First-principles data

monoclinic C4 Hf2 Nb1 V1(010) (C2/m) (7.9 Å film) was studied in DFT-r2SCAN, where its electronic density of states near the Fermi level (within about 0.2 eV) equals 0.275 states/eV per atom.